Computed values

antimony monophosphide (space group P-1), two-dimensional crystal, number of layers: 2 / r2SCAN+D3(BJ) / density of states within about 0.2 eV of the Fermi level 0.130 states/eV per atom
rock-salt silver monochloride (space group Fm-3m), (001)-oriented surface, slab thickness = 10.9 Å / r²SCAN / mean distance to the nearest neighbour 2.741 Å / distance between the film's outermost nuclei 8.489 Å / shortest distance between two atoms 2.714 Å
dibarium trisilicate (space group P2_1/c), (100)-oriented surface, slab thickness = 12.4 Å / r2SCAN+D4 / ionization potential 5.63 eV
In3GaSb2Bi2 (space group C2) / r²SCAN / density of states within about 0.4 eV of the Fermi level 0.054 states/eV per atom / energy of mixing from In2SbBi and Ga2SbBi in the I-42d structure 6.153 meV/atom
La6C2N (space group C2/m), (010)-oriented surface, slab thickness = 7.3 Å / GGA-PBEsol / density of states within about 0.2 eV of the Fermi level 0.824 states/eV per atom
FeCoB2 (space group P2_1/c) / PET-OMat-S (machine-learned potential) / bulk modulus 283 GPa
PtBr2I2 (space group P-1), neutral V_Br defect (site 2 of 2), supercell of 30 atoms / DD-RSH-CAM / calculated widest gap near the Fermi level 1.497 eV / calculated gap between filled and empty levels 1.497 eV / net spin moment of the cell 1 μB / largest spin moment on one atom 0.401 μB
Pd12AgSn3 (space group P4/mmm) / r²SCAN / density of states within about 0.4 eV of the Fermi level 0.646 states/eV per atom
ordered In0.5Ga0.5P (space group R-3m), neutral In_P defect (next to 1 P), supercell of 32 atoms / r²SCAN / mean outward shift of the defect site's first shell of neighbours 0.222 Å / largest shift of a host atom 0.238 Å
TiMnSb (space group P4/nmm), (001)-oriented surface, slab thickness = 12.1 Å / r²SCAN / density of states within about 0.2 eV of the Fermi level 0.441 states/eV per atom
dimagnesium silicate (space group P-3m1), Ge_Mg defect (site 2 of 2), site fraction 1/12 / DSH / calculated widest gap near the Fermi level 6.131 eV / calculated gap between filled and empty levels 6.131 eV [experimental value: undoped Mg2SiO4 (forsterite, Pnma): band gap = 8.8 eV (298 K, approximate value)]
LaCu6Si2 (space group P4/mmm) / HSE / bulk modulus 111 GPa
Hf3Ir2RhAl3 (space group P-62m), (10-10)-oriented surface, slab thickness = 12.4 Å / GGA-PBEsol / density of states within about 0.2 eV of the Fermi level 0.646 states/eV per atom
Fe2Pt3Ni (space group P4/mmm), (110) surface, 7.6 Å film / vdW-DF-C09 / net magnetic moment 1.31 μB per atom
Na2Li2SrP2 (space group R-3m) / LDA / calculated widest gap near the Fermi level 1.021 eV / calculated gap between filled and empty levels 1.021 eV
CsRb2LaF6 (space group C2/m) / PET-MAD-S 1.6 (machine-learned potential) / bulk modulus 26 GPa
NaLiCuF6 (space group P312), (11-20)-oriented surface, slab thickness = 7.5 Å / r2SCAN+D3(BJ)-ATM (remark: doubtful: it includes the strain energy of another functional's geometry) / surface energy 0.58 J/m²
Mg3Y3PtCu2 (space group P-62m) / rSCAN (remark: doubtful: it includes the strain energy of another functional's geometry) / formation energy -0.46 eV per atom
ordered CdS0.5Se0.5 (space group I-42d) / vdW-DF3-opt2 / formation energy -0.63 eV per atom
Sc2HfP2 (space group P4/mbm), (100) surface, 13.8 Å film / optB88-vdW (remark: doubtful: it includes the strain energy of another functional's geometry) / surface energy 2.06 J/m²
SrCuInS3 (space group Cmcm), As_S defect (6-fold site), site fraction 1/18 / HSE (remark: doubtful: a hybrid seldom loses a moment, so this one has probably kept a false state from its start) / calculated widest gap near the Fermi level 1.029 eV / calculated gap between filled and empty levels 0.000 eV / net spin moment of the cell 0.000 μB / largest spin moment on one atom 0.000 μB
Sc6NbO12 (space group R-3), neutral O vacancy (3-fold site), 38-atom cell / r²SCAN / mean outward shift of the defect site's first shell of neighbours 0.211 Å / largest shift of a host atom 0.525 Å
YbAuSb (space group P6_3mc), (10-10)-oriented surface, slab thickness = 8.1 Å / GGA-PBEsol (remark: doubtful: the average over energy may be far from the value at the Fermi level itself, and can even change the other way) / density of states within about 0.2 eV of the Fermi level 3.684 states/eV per atom
Ca3Mg2Ag (space group P4/mmm) / GGA-PBEsol / formation energy -0.15 eV per atom